First-principles data

Formula  Space group  Method  Mean distance between the aluminum site and the 6 closest atoms [angstrom]
monoclinic ScAlSi2O7  C2  DFT-PBE  1.948